Crystal	Symmetry	Case	Functional	Remark	Result
delafossite CuAlO2	R-3m	neutral vacant oxygen site, O-rich	r2SCAN	-	formation energy 6.1 eV
wurtzite InAs	P63mc	substitutional tin impurity at the indium site, at the allowed chemical potentials that minimize its formation energy	r2SCAN+rVV10 with HSE06 band edges	-	formation energy with Fermi level at valence band top (charge +1) -0.40 eV; formation energy with Fermi level at valence band top (charge 0) 0.06 eV
orthorhombic-I ZrO2	Pbca	interstitial hydrogen, at the allowed chemical potentials that minimize its formation energy	r2SCAN with HSE06 band edges	-	formation energy with Fermi level in mid gap 0.66 eV
P2Te2O9	Cc	C on O's site, site 4a at 0.07 0.09 0.17, in the growth that favours it most	r2SCAN with HSE06 band edges	further charges may be stable	formation energy with Fermi level in mid gap 5.75 eV